Calculated properties

r²SCAN+rVV10 predicts that the reaction HfCp(NMe2)3 → Hf(NMe2)3* + C5H5* (HfCp(NMe2)3 = (cyclopentadienyl)tris(dimethylamido)hafnium) on Ru(0001), with a full layer of H in fcc hollows (1.01 nm² cell) (remark: this method missed its lab check on barriers; a lower, reacted state exists; crowded by its periodic images) has an activation energy from the adsorbed state of 1.89 eV.

harmonic transition-state theory on r²SCAN+rVV10//rev-vdW-DF2 gives the reaction Ni(NO)* → Ni* + NO* on Ni(111) (remark: the same calculation in rev-vdW-DF2 missed its lab check on barriers) a log10(k_rev/s⁻¹) at 300 °C, per site at unit coverages of 11.9.

RPBE predicts that the basal ⟨a⟩ edge dislocation in cobalt (Co) (P63/mmc) (dislocation with 1/3⟨11-20⟩ Burgers vector on the (0001) slip plane, line parallel to ⟨1-100⟩, periodic dipoles with 22 Å between cores) (remark: not checked against measurements; includes a splitting whose width the cell sets) has an E_core (r_c = b) of 0.120 eV/Å.

DLPNO-CCSD(T)/CBS//B3LYP-D4 plus ωB97M-V/SMD solvation predicts that acid attack by aqueous H3O⁺ on the silicon nitride model cluster Si(OH)3-NH2 with hydrolysis of its Si–N bond (no further explicit waters, etchant at 1 mol/L, associative path) (remark: this method missed its lab check; the change with temperature is unreliable; with so few waters the separated reactants lie too high, so the etchant seems too reactive; ωB97M-V's Si-N barriers are far below those from measured etch rates) has a decadic logarithm of the Eyring–Polanyi rate per bond in s⁻¹ at 80 °C with etchant at 1 mol dm⁻³ of 2.0 and a decadic logarithm of the Eyring–Polanyi rate per bond in s⁻¹ at 160 °C with etchant at 1 mol dm⁻³ of 4.0.

r²SCAN-D4//ωB97X-D3(BJ) predicts that the electron-attachment-induced fragmentation of vapor-phase (CH2SiH3)2 into SiH3CHCH2SiH3⁻ and neutral H (parent molecule: 1,4-disilabutane) (remark: not checked against measurements) has a thermochemical threshold E_th(0 K) of 2.89 eV.

transition-state theory on HSE06-D3(BJ)//r²SCAN+rVV10 predicts that the reaction O-H* + MoO2Br2 → O-MoO2Br* + HBr at a full inhibitor layer of aniline (bound by aniline + OH* → C6H6N* + H2O; 4.5 per nm²) on amorphous Al2O3 with 7.2×10¹⁴ OH/cm² (1.11 nm² slab cell, gas phase at 10 Pa) (remark: not checked against measurements; from a constrained structure, not a true saddle; one patch of a glass that a learned potential made; the slab has a lower form; the top may be a constrained point on the way into the layer; with estimated vibrations) has a lg(r_net / s⁻¹) per site, competing pathways excluded, T = 250 °C of -12.8, a lg(r_net / s⁻¹) per site, competing pathways excluded, T = 400 °C of -10.2 and a lg(r_net / s⁻¹) per site, competing pathways excluded, T = 550 °C of -8.5.

PBEsol ΔSCF on r²SCAN+rVV10 geometries predicts that a C atom (bonded to H and 2 O) of intact adsorbed HCOOH on fluorinated monoclinic HfO2(-111) with a surface F density of 18.3 × 10¹⁴ cm⁻² (adsorbate coverage of 0.76 per nm²) (remark: not checked against measurements; the surface is metastable, as it has a lower form; a bond of the surface opens; less sure, as electrons probably drifted into a level that the hole pulls down) has a C 1s core-level binding energy shift ΔE_B referenced to C coordinated by H and 2 O in the free HCOOH molecule of 0.63 eV.

transition-state theory on rev-vdW-DF2//r²SCAN+rVV10 predicts that Mo(CO)6 adsorbed on a full inhibitor layer of 1,3-dimethylimidazol-2-ylidene (bound by IMe → C5H7N2* + ½ H2; 3.4 per nm²), less one molecule per cell, on W(110) (clean surface) (1.48 nm² slab cell, gas phase at 10 Pa) (remark: not checked against measurements; the adsorbed molecule has taken so much charge that it has all but reacted; with estimated vibrations) has a log10 of the equilibrium fractional coverage by the intact molecule at 250 °C, ignoring reactions of 0.0.

B2GP-PLYP-D3(BJ)//ωB97X-D3(BJ) gives the electron-induced cleavage of a free Sc(SH)3 molecule into neutral Sc(SH)2, the SH⁺ fragment ion and 2 outgoing electrons (remark: not checked against measurements) a thermochemical threshold E_th(0 K) of 14.31 eV.

r²SCAN + transition-state theory with a kT/h prefactor predicts that V_O near the a-Al2O3/a-InGaZn4O7 interface (0.2 Å into the amorphous Al2O3 from interface 1, total charge +2, reaction: H in the O vacancy + H on a nearby anion → the vacancy + H2) (remark: one path at one site in one model; not checked against measurements) has a decadic logarithm of the forward rate constant in 1/s, corrected for zero-point energy, at 125 °C of -3.8, a decadic logarithm of the forward rate constant in 1/s, corrected for zero-point energy, at 400 °C of 3.3, a log10 of the backward rate constant in s⁻¹, including ZPE correction, at 125 °C of 9.8 and a log10 of the backward rate constant in s⁻¹, including ZPE correction, at 400 °C of 11.3.

ωB97M-V//ωB97X-D3(BJ) predicts that gaseous IrOF3 (name: trifluorooxoiridium) has a ΔE for cation relaxation from the neutral equilibrium structure of -0.47 eV.

ωB97M-V/SMD//B3LYP-D4 gives the first transition state in the aqueous cleavage of the Si-Ge bond of Si(GeH3)(OH)2-GeH3 (a cluster model of SiGe) by HF with acetic acid (3 further explicit waters, etchant at 1 mol/L, its parts already together, associative path; at this point: Si-F forms and H transfer) a Wiberg bond order (WBO) of the silicon–germanium bond to the leaving group of 0.92, an IAO-derived charge of the silicon center of 1.14 e, an IAO charge on the leaving Ge of 0.18 e and a Si-F WBO (bond being formed) of 0.17.

r²SCAN ΔSCF predicts that Ge on Si's site next to interstitial H in beta-Si3N4 (P63/m) (charge -1, atom: Ge with 3 N at 1.96 to 2.03 Å, part of the defect) (remark: such values missed their lab check) has a Ge 2p core-level binding energy shift relative to substitutional Ge on the Si site in charge state 0 of -2.09 eV, an initial-state contribution to the Ge 2p core-level shift relative to substitutional Ge on the Si site in charge state 0 of -2.00 eV and a Ge 2p XPS shift due to final-state effects (referenced to germanium substituting for silicon in the 0 charge state) of -0.09 eV.

LDA predicts that HfO2 in the tetragonal P42/nmc structure with La replacing 6.25% of the cations, charge-balanced by vacancies on 1.56% of the O sites (film constrained in plane to the (111) net of the polar phase, biaxially strained by -2%, own lowest-energy orientation, alloy modeled by one Hf30La2O63 SQS) (remark: not checked against measurements; the tetragonal cell is distorted, and is tetragonal only on average) has a min(a_pc, b_pc, c_pc) of 5.031 Å, a middle pseudocubic lattice parameter of 5.056 Å and a max(a_pc, b_pc, c_pc) of 5.101 Å.

HISS predicts that interstitial oxygen in amorphous indium gallium zinc oxide (In:Ga:Zn = 4:1:1) (at a site where it rests at charge 0 as a peroxide ion, with O bonded to In at 2.12 Å, Ga at 2.18 Å, and O bonded to Zn at 1.97 Å, In at 2.12 Å) (remark: a learned potential made the glass; not checked against measurements, and a related check on crystals missed; a single hole may be bound too weakly; one site in one model; includes a lasting rearrangement of the glass; a lower form of another sort isn't counted) has a (−1/0) thermodynamic transition level below the conduction band edge of 1.33 eV, a (−2/−1) thermodynamic transition level below the conduction band edge of 1.84 eV, a (−1/0) thermodynamic transition level above the valence band edge of 1.78 eV and a (−2/−1) thermodynamic transition level above the valence band edge of 1.27 eV.

HSE06 (partly with r²SCAN force constants) + T-matrix and Boltzmann transport gives Ni on Mg's site in MgO (Fm-3m) (neutral, 2 unpaired electrons) (remark: the same calculation in r2SCAN missed its lab check; leaves out scattering by the defect's spin or reorientation) a lattice thermal conductivity (LTC) with 1 × 10^17 defects/cm^3 at T = 300 K of 54.8 W/(m K), a κ_lat(300 K) at a defect concentration of 1×10¹⁸ cm⁻³ of 54.7 W/(m K), a κ_L at 300 K with 1 × 10¹⁹ defects/cm³ of 53.7 W/(m K), a lattice heat conductivity for 1 × 10²⁰ defects per cubic centimetre at 300 K of 47.2 W/(m K) and a κ_ph (T = 300 K, n_def = 1 × 10²¹ cm⁻³) of 30.3 W/(m K).